[r2SCAN meta-GGA] Mn₅Ni₈Cu₃Ga₄ (I4mm, #107): crystal density = 8.35 g/cm^3, decomposition energy (negative if stable) = 22 meV atom⁻¹, cohesive energy (E_coh) = 4.12 eV per atom, total density of states (TDOS) at E_F = 0.34 per eV per atom
[r2SCAN meta-GGA] Mg₂NiCo₂Se₅ (P4̄m2, #115): crystal density = 4.49 g/cm^3, decomposition energy (negative if stable) = 73 meV atom⁻¹, cohesive energy (E_coh) = 3.73 eV per atom, total density of states (TDOS) at E_F = 0.13 per eV per atom